Computed values

Crystal	Symmetry	Case	Theory	Result
SnSi4C5	#119	-	DFT-PBE	G_Hill 154.0 GPa; E_VRH 364.3 GPa; stiffness matrix element C11 433.8 GPa; stiffness matrix element C12 24.08 GPa; stiffness matrix element C13 118.9 GPa
Sn2WCrS8	#25	-	PET-OMat-S (machine-learned potential)	G_Hill 13.12 GPa; E_VRH 34.23 GPa; Poisson's ratio (Voigt–Reuss–Hill average) 0.304; polycrystalline longitudinal sound velocity 3.125 km/s; speed of sound (shear waves, polycrystal) 1.658 km/s; Debye characteristic temperature from elastic data 199.5 K
FePtNi2	#65	-	EAM (force field)	G_Hill 56.98 GPa; E_VRH 155.8 GPa; Poisson's ratio (Voigt–Reuss–Hill average) 0.367; polycrystalline longitudinal sound velocity 4.501 km/s; speed of sound (shear waves, polycrystal) 2.065 km/s; Debye characteristic temperature from elastic data 307.4 K
In3P2Sb	#119	-	SevenNet-l3i5 (machine-learned potential)	G_Hill 23.77 GPa; E_VRH 60.99 GPa; stiffness matrix element C11 78.59 GPa; stiffness matrix element C12 24.18 GPa; stiffness matrix element C13 34.86 GPa; stiffness matrix element C33 77.49 GPa
BiRuO3	#161	-	MACE-MPA-0 (machine-learned potential)	G_Hill 36.34 GPa; E_VRH 99.27 GPa; stiffness matrix element C11 211.3 GPa; stiffness matrix element C12 155.0 GPa; stiffness matrix element C13 92.49 GPa; stiffness matrix element C33 116.0 GPa
yttrium monoantimonide (YSb)	#225	lattice parameters set to YAs values	PET-OMat-S (machine-learned potential)	G_Hill 42.16 GPa; E_VRH 113.2 GPa; stiffness matrix element C11 293.4 GPa; stiffness matrix element C12 32.90 GPa; stiffness matrix element C44 15.00 GPa
InGa5P6	#156	-	PET-OMat-S (machine-learned potential)	G_Hill 43.78 GPa; E_VRH 109.3 GPa; stiffness matrix element C11 133.7 GPa; stiffness matrix element C12 47.79 GPa; stiffness matrix element C13 31.90 GPa; stiffness matrix element C33 161.9 GPa
Ga4AsSb3	#215	lattice parameters set to Ga4PSb3 values	PET-MAD-S 1.6 (machine-learned potential)	G_Hill 32.51 GPa; E_VRH 82.61 GPa; stiffness matrix element C11 88.82 GPa; stiffness matrix element C12 45.55 GPa; stiffness matrix element C44 42.72 GPa